{"compound": "In8NAs4Sb3", "space_group": "R3m", "method": "PET-OMat-S (machine-learned potential)", "formation energy from the elements [eV per atom]": -0.03}
{"compound": "TaMn4Mo5", "space_group": "P4/mmm", "method": "PBEsol", "formation energy from the elements [eV per atom]": 0.11}
{"compound": "V3CrAl2C2", "space_group": "P3m1", "method": "PET-OMat-S (machine-learned potential)", "formation energy from the elements [eV per atom]": -0.46}
{"compound": "Cs2MgMnAg2S4", "space_group": "C222", "method": "SevenNet-0+D3(BJ) (machine-learned potential)", "formation energy from the elements [eV per atom]": -0.91}